Computed values

## Bi<sub>2</sub>K [Cmcm]
r²SCAN+rVV10 results
formation enthalpy: -0.23 eV/atom

## Ba2Ta2O7 [Cmcm]
r²SCAN+rVV10 results
formation enthalpy: -3.35 eV/atom

## As<sub>2</sub>Ba<sub>2</sub>Sr [P2<sub>1</sub>/c]
r²SCANh results
formation enthalpy: -1.33 eV/atom

## AuRhSn<sub>2</sub> [P2<sub>1</sub>/m]
r2SCAN results
formation enthalpy: -0.19 eV/atom

## Cd<sub>7</sub>EuSe<sub>8</sub>Te<sub>8</sub>Zn<sub>8</sub> [R3m]
r²SCAN+rVV10 results
formation enthalpy: -0.70 eV/atom

## ErCu4Ag [F-43m]
r2SCAN results
formation enthalpy: -0.26 eV/atom

## Ba2SrO3 [Immm]
r2SCAN results
formation enthalpy: -2.81 eV/atom

## GeRh<sub>2</sub>Zn [Fm-3m]
r2SCAN results
formation enthalpy: -0.52 eV/atom

## AgBeNaS<sub>4</sub>Si [C222<sub>1</sub>]
r2SCAN results
formation enthalpy: -0.87 eV/atom

## CoMn<sub>4</sub>Sb<sub>4</sub> [C2/m]
r2SCAN results
formation enthalpy: -0.14 eV/atom

## AlAsBe<sub>2</sub>GaSbTe<sub>2</sub> [P2<sub>1</sub>]
r²SCAN+rVV10 results
formation enthalpy: -0.39 eV/atom

## O<sub>4</sub>PdSe [C2/c]
r²SCAN+rVV10 results
formation enthalpy: -0.57 eV/atom